Simulation summary

[r²SCAN] RhCu [R-3m]: ΔE_f = 0.07 eV/atom
[r²SCAN] CuIn5 [P4/mmm]: ΔE_f = 0.04 eV/atom
[PET-OMat-S (machine-learned potential)] tetragonal Hg8SeTe7 [No. 115]: ΔE_f = -0.16 eV/atom
[PBEsol] cubic Mg6ZnAl [No. 200]: ΔE_f = 0.02 eV/atom